Simulation summary

r2SCAN+rVV10 gives the reaction SiH2Cl2 → SiH2Cl* + Cl* (opening one of the surface's Si-Ge bonds) on 2×1 reconstruction of the Si0.5Ge0.5 (100) surface terminated with one chlorine per dimerized atom (cell footprint 1.22 nm²) (remark: one random arrangement of the alloy) a length of the new Si-Ge bond in the product of 2.44 Å and a length of the new Cl-Si bond in the product of 2.06 Å.